amorphous Ga-Zn-O with Ga:Zn = 1:5, Ga atom (bonded to 4 O; 3.85 Å from the defect) at interstitial H (charge +1; as a hydroxyl; nearest metals Zn at 2.4 Å, Zn at 2.4 Å, Zn at 2.5 Å, Zn at 2.5 Å and Zn at 2.7 Å)
functional: DFT (r2SCAN)
remark: not checked against measurements; a learned potential made the glass; without the cell's charged background, about 0.2 eV higher per unit of positive charge; with the core hole its sign may differ
Ga 1s BE shift (initial state only) vs. mean Ga BE of the defect-free film: -0.15 eV
initial-state ΔBE(Ga 1s) vs. the same atom without the defect: 0.06 eV